Simulation summary

We ran derived from AMSET without the carriers' screening of phonons (r2SCAN's bands fitted to HSE06's, with spin-orbit coupling), and from the phonons' Boltzmann equation (r2SCAN) on CsNbMoTe4 in Pbcm (temperature: 300) and found that its maximum p-type thermoelectric figure of merit at 600 K (κL scaled from 300 K) is 0.33.